Computed values

Crystal & Symmetry & Method & Remark & ΔH$_f$ [eV/atom] \\
\hline
Ca$_5$InGa$_2$ intermetallic & I4/mcm & DFT (PBEsol) & - & -0.42 \\
Ge$_5$Si & P2$_1$/m & r2SCAN-L & doubtful: it includes the strain energy of another functional's geometry & 0.01 \\
Ag6Cu3AlIn2 & C2/m & r2SCAN meta-GGA & - & 0.02 \\
ScAg8 & I4/mmm & r2SCAN-L & doubtful: it includes the strain energy of another functional's geometry & -0.03 \\
rubidium potassium calcium hydride (RbKCaH$_4$) & I4mm & TPSS & doubtful: it includes the strain energy of another functional's geometry & -0.37 \\
copper nickel vanadium oxide (Cu$_3$NiV$_4$O$_{14}$) & P1 & AM05 & doubtful: it includes the strain energy of another functional's geometry & -1.73 \\
Pd$_4$Ag$_3$ intermetallic & Immm & HSE06 hybrid DFT & - & -0.10 \\
ZrNiSi & Imm2 & r2SCAN meta-GGA & - & -0.89 \\
CoCuInBi & Pmc21 & HSE06 hybrid DFT & doubtful: it includes the strain energy of another functional's geometry & 0.35 \\
Co4Pt5Zn & P4/mmm & r2SCAN meta-GGA & doubtful: it includes the strain energy of another functional's geometry & -0.22 \\
CoRh$_3$As$_4$P$_4$ & P1 & optPBE-vdW & doubtful: it includes the strain energy of another functional's geometry & -0.48 \\
Ta2TiNi3Al18 & C2 & r2SCAN+rVV10 & doubtful: it includes the strain energy of another functional's geometry & -0.27 \\